Mg3Ti2Ru [P4/mmm, #123] (at the lattice parameters of Mg3Sc2Ru) was studied in DFT-PBEsol, where its out-of-plane (c-axis) ρλ product equals 20.50 10⁻¹⁶ Ω m².
BaSr2SnC [P4/mmm] was studied in DFT-r2SCAN, where its out-of-plane (c-axis) ρλ product equals 9.444 10⁻¹⁶ Ω m².